Simulation summary

Ge3 Ni1 Pd2 Ti3 [Amm2] / AM05 / calculated band gap: 0.00 eV
Ag2CdSnO4 [P4mm] / HSE06 / calculated band gap: 0.00 eV
Cd5Se2Te3 [I-4m2], +3.6% shear strain between [110] and [001] / PBE / calculated band gap: 0.47 eV [experiment: unstrained CdSe0.4Te0.6 (alloy): band gap 1.32 eV (minimum of gap versus composition)]
Ag2 K1 S4 Sb1 [I-42m] / vdW-DF-C09 (remark: doubtful: it relaxed to a cell whose proportions differ from the given one's by over 8%) / calculated band gap: 0.00 eV
Ge2 O8 Ti1 Zr1 [P2], (001) in-plane biaxial strain of +1.5%, no out-of-plane cell relaxation / PBE / calculated band gap: 2.55 eV
Al2 As1 P1 [Pm] / PBEsol / calculated band gap: 1.19 eV
Li2 O6 Sb1 Ta1 [R3] / r2SCAN / calculated band gap: 3.57 eV
Cl2 Ni1, 2D sheet, at the lattice parameters of ZnCl2 / HSE06 / calculated band gap: 4.23 eV
h-BN-type MgO, -0.8% biaxial strain parallel to (11-20) / PBE / calculated band gap: 3.33 eV [experiment: unstrained MgO (phase not stated): band gap 7.8 eV (bulk value, approximate)]
C2 Hf1 Si1 [P63mc] / GW (G0W0 from PBE) / calculated band gap: 1.43 eV
Hf1 O2 Pb1 S1 [P4/mmm], at 3 GPa / HSE06@PBE / calculated band gap: 2.05 eV
brookite TiO2 [Pbca] / mBJ / calculated band gap: 3.27 eV [experiment: band gap 3.2 eV (brookite, direct)]
Ge1 S2 Sn1 [P4/mmm] / WC / calculated band gap: 0.00 eV
O3-NaCoO2 [R-3m] / GW (G0W0 from PBEsol) / calculated band gap: 1.55 eV
Ni1 Ti1 [R-3m] / LDA / calculated band gap: 0.00 eV [experiment: Ni1 Ti1 (phase not stated): band gap 0 eV (metallic, no gap)]
antifluorite Na2S, +1.6% biaxial strain parallel to (001) / GW (G0W0 from PBE) / calculated band gap: 4.05 eV